First-principles data

Q: What does r2SCAN give for CsGaSiO₄ (P6₃, no. 173)?
A: The n(Si 3p) per atom summed over filled states is 0.9, the barycentre of the filled part of the Si 3p band referenced to the valence band edge E_v is -3.74 eV, the n(O 2p) per atom summed over filled states is 5.1 and the barycentre of the filled part of the O 2p band referenced to the valence band edge E_v is -2.07 eV.

Task: estimate the r2SCAN+rVV10 result for La₃NSe₃ (P2₁/c, no. 14).
Answer: n(La 5d) per atom summed over filled states 1.7, barycentre of the filled part of the La 5d band referenced to the valence band edge E_v -2.60 eV, n(La 4f) per atom summed over filled states 0.2, barycentre of the filled part of the La 4f band referenced to the valence band edge E_v -1.17 eV, n(N 2p) per atom summed over filled states 3.8 and barycentre of the filled part of the N 2p band referenced to the valence band edge E_v -1.22 eV

Task: estimate the r2SCAN+rVV10 result for Na2Sr5Cl12 (C2/m).
Answer: n(Cl 3p) per atom summed over filled states 5.8 and barycentre of the filled part of the Cl 3p band referenced to the valence band edge E_v -1.56 eV

Q: What does r2SCAN give for Ca₃Ga₂P₄ (Pnnm, no. 58)?
A: The n(Ga 4s) per atom summed over filled states is 1.0, the barycentre of the filled part of the Ga 4s band referenced to the valence band edge E_v is -7.47 eV, the n(Ga 4p) per atom summed over filled states is 1.9, the n(P 3p) per atom summed over filled states is 4.4 and the barycentre of the filled part of the P 3p band referenced to the valence band edge E_v is -2.25 eV.